First-principles data

Hg4TeSe3 [No. 160] by r2SCAN+rVV10 -> calculated density 7.97 g/cm³, formation energy with respect to competing phases 30 meV/atom, cohesive energy 1.90 eV atom⁻¹, DOS at the Fermi level 0.03 per eV per atom
Mn24Fe5 intermetallic [No. 42] by r2SCAN -> calculated density 6.69 g/cm³, formation energy with respect to competing phases 120 meV/atom, cohesive energy 3.36 eV atom⁻¹, DOS at the Fermi level 0.82 per eV per atom
praseodymium indium germanide Pr4InGe3 [No. 25] by r2SCAN -> calculated density 6.84 g/cm³, formation energy with respect to competing phases 30 meV/atom, DOS at the Fermi level 0.55 per eV per atom
erbium mercury sulfide Er4HgS2 [No. 63] by r2SCAN -> calculated density 9.39 g/cm³, formation energy with respect to competing phases 0 meV/atom, DOS at the Fermi level 0.57 per eV per atom